First-principles data

1. GeTi (space group #62): r2SCAN+rVV10 elongation of the Wulff shape 1.11, equilibrium crystal shape (ECS) flatness 1.04, Wulff area fraction of the main facet family 42 %, average surface energy γ_avg of the Wulff particle 1.529 J m-2, E_form (5 nm NP) -0.457 eV/atom, equilibrium morphology sphericity 0.90
2. Ga2GeSe (space group #122): r2SCAN+rVV10 elongation of the Wulff shape 1.09, equilibrium crystal shape (ECS) flatness 1, Wulff area fraction of the main facet family 35 %, average surface energy γ_avg of the Wulff particle 0.81 J m-2, E_form (5 nm NP) -0.189 eV/atom, equilibrium morphology sphericity 0.96
3. AsCrNaO5 (space group #15): r²SCAN elongation of the Wulff shape 1.13, equilibrium crystal shape (ECS) flatness 1.302, Wulff area fraction of the main facet family 29 %, average surface energy γ_avg of the Wulff particle 0.77 J m-2, E_form (5 nm NP) -1.792 eV/atom, equilibrium morphology sphericity 0.90
4. AlOZr3 (space group #63): r²SCAN elongation of the Wulff shape 1.08, equilibrium crystal shape (ECS) flatness 1.08, Wulff area fraction of the main facet family 26.2 %, average surface energy γ_avg of the Wulff particle 1.77 J m-2, E_form (5 nm NP) -1.175 eV/atom, equilibrium morphology sphericity 0.95
5. vanadium monotelluride (VTe) (space group #129): r2SCAN+rVV10 elongation of the Wulff shape 1, equilibrium crystal shape (ECS) flatness 2.85, Wulff area fraction of the main facet family 60 %, average surface energy γ_avg of the Wulff particle 0.33 J m-2
6. CuPd3Zr2 (space group #99): r²SCAN elongation of the Wulff shape 1.09, equilibrium crystal shape (ECS) flatness 1, Wulff area fraction of the main facet family 40 %, average surface energy γ_avg of the Wulff particle 1.756 J m-2, E_form (5 nm NP) -0.429 eV/atom, equilibrium morphology sphericity 0.92
7. BaZnBi2 (space group I4/mmm): r2SCAN+rVV10 elongation of the Wulff shape 1.03, equilibrium crystal shape (ECS) flatness 1, Wulff area fraction of the main facet family 42 %, average surface energy γ_avg of the Wulff particle 0.58 J m-2, E_form (5 nm NP) -0.479 eV/atom, equilibrium morphology sphericity 0.95
8. Al5HfNi2 (space group #139): r²SCAN elongation of the Wulff shape 1.01, equilibrium crystal shape (ECS) flatness 1, Wulff area fraction of the main facet family 49 %, average surface energy γ_avg of the Wulff particle 1.81 J m-2, E_form (5 nm NP) -0.374 eV/atom, equilibrium morphology sphericity 0.94
9. MgTa2N3 (space group P63/mcm): r²SCAN elongation of the Wulff shape 1.18, equilibrium crystal shape (ECS) flatness 1, Wulff area fraction of the main facet family 36 %, average surface energy γ_avg of the Wulff particle 2.534 J m-2, E_form (5 nm NP) -1.202 eV/atom, equilibrium morphology sphericity 0.96
10. C2NbTa (space group #166): r²SCAN elongation of the Wulff shape 1, equilibrium crystal shape (ECS) flatness 1, Wulff area fraction of the main facet family 100 %, average surface energy γ_avg of the Wulff particle 1.623 J m-2, E_form (5 nm NP) -0.500 eV/atom, equilibrium morphology sphericity 0.81
11. iron distannide (FeSn2) (space group #140): r²SCAN elongation of the Wulff shape 1, equilibrium crystal shape (ECS) flatness 1.13, average surface energy γ_avg of the Wulff particle 0.771 J m-2, E_form (5 nm NP) 0.245 eV/atom, equilibrium morphology sphericity 0.92
12. Ni2Si2Y (space group #139): r²SCAN elongation of the Wulff shape 1, equilibrium crystal shape (ECS) flatness 1.25, average surface energy γ_avg of the Wulff particle 1.71 J m-2, E_form (5 nm NP) -0.671 eV/atom, equilibrium morphology sphericity 0.93
13. GeScV (space group #139): r²SCAN elongation of the Wulff shape 1, equilibrium crystal shape (ECS) flatness 1.64, Wulff area fraction of the main facet family 44 %, average surface energy γ_avg of the Wulff particle 1.403 J m-2, E_form (5 nm NP) -0.489 eV/atom, equilibrium morphology sphericity 0.87
14. CaCu2Pt3 (space group #191): r²SCAN elongation of the Wulff shape 1.1, equilibrium crystal shape (ECS) flatness 1, Wulff area fraction of the main facet family 27 %, average surface energy γ_avg of the Wulff particle 1.58 J m-2, E_form (5 nm NP) -0.358 eV/atom, equilibrium morphology sphericity 0.98
15. AuCoTe4 (space group #10): r²SCAN elongation of the Wulff shape 1.08, equilibrium crystal shape (ECS) flatness 1.92, Wulff area fraction of the main facet family 25 %, average surface energy γ_avg of the Wulff particle 0.33 J m-2, E_form (5 nm NP) -0.048 eV/atom, equilibrium morphology sphericity 0.85
16. GaS3Tm4 (space group #139): r2SCAN+rVV10 elongation of the Wulff shape 1.05, equilibrium crystal shape (ECS) flatness 1, average surface energy γ_avg of the Wulff particle 1.02 J m-2, E_form (5 nm NP) -1.736 eV/atom, equilibrium morphology sphericity 0.82, A({001})/A_total from the Wulff construction 28.9 %
17. magnesium hexafluorostannate (MgSnF6) (space group #148): r²SCAN elongation of the Wulff shape 1.08, equilibrium crystal shape (ECS) flatness 1, Wulff area fraction of the main facet family 100 %, average surface energy γ_avg of the Wulff particle 0.48 J m-2, E_form (5 nm NP) -3.112 eV/atom, equilibrium morphology sphericity 0.80
18. Nb3Te2 (space group #139): r2SCAN+D4 elongation of the Wulff shape 1, equilibrium crystal shape (ECS) flatness 4.42, Wulff area fraction of the main facet family 68 %, average surface energy γ_avg of the Wulff particle 0.41 J m-2, E_form (5 nm NP) -0.317 eV/atom, equilibrium morphology sphericity 0.66
19. Bi2FeGd6 (space group #189): r²SCAN elongation of the Wulff shape 1.15, equilibrium crystal shape (ECS) flatness 1, Wulff area fraction of the main facet family 42 %, average surface energy γ_avg of the Wulff particle 0.91 J m-2, E_form (5 nm NP) -0.346 eV/atom, equilibrium morphology sphericity 0.96
20. La3Al5O12 (space group Ia-3d): r²SCAN (remark: with most of the surface rearranged) elongation of the Wulff shape 1, equilibrium crystal shape (ECS) flatness 1, Wulff area fraction of the main facet family 90 %, average surface energy γ_avg of the Wulff particle 1.22 J m-2, E_form (5 nm NP) -3.353 eV/atom, equilibrium morphology sphericity 0.926
21. Al8GdSr3 (space group #160): r2SCAN+rVV10 elongation of the Wulff shape 1, equilibrium crystal shape (ECS) flatness 1.07, average surface energy γ_avg of the Wulff particle 1.038 J m-2, E_form (5 nm NP) -0.163 eV/atom, equilibrium morphology sphericity 0.97
22. Lu3S4 (space group #139): r²SCAN elongation of the Wulff shape 1.27, equilibrium crystal shape (ECS) flatness 1, Wulff area fraction of the main facet family 72 %, average surface energy γ_avg of the Wulff particle 0.642 J m-2, E_form (5 nm NP) -2.117 eV/atom, equilibrium morphology sphericity 0.80
23. Zr2SnC MAX phase (space group P63/mmc): r²SCAN elongation of the Wulff shape 1.25, equilibrium crystal shape (ECS) flatness 1, Wulff area fraction of the main facet family 42 %, average surface energy γ_avg of the Wulff particle 1.748 J m-2, E_form (5 nm NP) -0.627 eV/atom, equilibrium morphology sphericity 0.94
24. Ca5Zr3F22 (space group P21212): r2SCAN+rVV10 elongation of the Wulff shape 1.18, equilibrium crystal shape (ECS) flatness 1.3, Wulff area fraction of the main facet family 29 %, average surface energy γ_avg of the Wulff particle 0.774 J m-2, E_form (5 nm NP) -4.150 eV/atom, equilibrium morphology sphericity 0.92
25. Zr5Ga3 (space group P63/mcm): r²SCAN elongation of the Wulff shape 1, equilibrium crystal shape (ECS) flatness 1.13, Wulff area fraction of the main facet family 35 %, average surface energy γ_avg of the Wulff particle 1.809 J m-2, E_form (5 nm NP) -0.299 eV/atom, equilibrium morphology sphericity 0.98
26. scandium carbodiimide (Sc2(CN2)3) (space group #167): r²SCAN elongation of the Wulff shape 1.83, equilibrium crystal shape (ECS) flatness 1, Wulff area fraction of the main facet family 93 %, average surface energy γ_avg of the Wulff particle 0.58 J m-2, E_form (5 nm NP) -0.791 eV/atom, equilibrium morphology sphericity 0.79
27. LiRhSn4 (space group #140): r2SCAN+rVV10 elongation of the Wulff shape 1, equilibrium crystal shape (ECS) flatness 1.27, Wulff area fraction of the main facet family 20 %, average surface energy γ_avg of the Wulff particle 0.82 J m-2, E_form (5 nm NP) -0.224 eV/atom, equilibrium morphology sphericity 0.96
28. CaHg2Te4Zn (space group #82): r2SCAN+rVV10 (remark: with most of the surface rearranged) elongation of the Wulff shape 1, equilibrium crystal shape (ECS) flatness 1.02, Wulff area fraction of the main facet family 58 %, average surface energy γ_avg of the Wulff particle 0.29 J m-2, E_form (5 nm NP) -0.485 eV/atom, equilibrium morphology sphericity 0.92
29. C2TaTi2 (space group #12): r²SCAN elongation of the Wulff shape 1.11, equilibrium crystal shape (ECS) flatness 1.064, Wulff area fraction of the main facet family 32 %, average surface energy γ_avg of the Wulff particle 2.17 J m-2, E_form (5 nm NP) -0.563 eV/atom, equilibrium morphology sphericity 0.83
30. Ga2O2Sc5 (space group #74): r²SCAN (remark: with most of the surface rearranged) elongation of the Wulff shape 1.04, equilibrium crystal shape (ECS) flatness 1.003, Wulff area fraction of the main facet family 27 %, average surface energy γ_avg of the Wulff particle 1.17 J m-2, E_form (5 nm NP) -1.565 eV/atom, equilibrium morphology sphericity 0.95
31. stannite-type Cu2GeHgTe4: r2SCAN+rVV10 elongation of the Wulff shape 1, equilibrium crystal shape (ECS) flatness 1.09, Wulff area fraction of the main facet family 24 %, average surface energy γ_avg of the Wulff particle 0.483 J m-2, E_form (5 nm NP) -0.019 eV/atom, equilibrium morphology sphericity 0.97
32. Mg15Ga (space group P-6m2): r²SCAN elongation of the Wulff shape 1, equilibrium crystal shape (ECS) flatness 1.09, Wulff area fraction of the main facet family 50 %, average surface energy γ_avg of the Wulff particle 0.68 J m-2, E_form (5 nm NP) 0.107 eV/atom, equilibrium morphology sphericity 0.93